Simulation summary

r²SCAN+rVV10 gives a silicon-on-cadmium substitution in hexagonal CdS a nearest-neighbour Si–S distance, charge state +2 of 2.17 Å and a Si dopant offset from the lattice site at q = +2 of 0.01 Å.
DD-RSH-CAM predicts that a silicon-on-molybdenum substitution in 2H-MoS2 has a nearest-neighbour Si–S distance, charge state 0 of 2.21 Å, a Si dopant offset from the lattice site at q = 0 of 0.51 Å, a nearest-neighbour Si–S distance, charge state -1 of 2.29 Å, a Si dopant offset from the lattice site at q = -1 of 0.02 Å, a nearest-neighbour Si–S distance, charge state -2 of 2.30 Å and a Si dopant offset from the lattice site at q = -2 of 0.01 Å.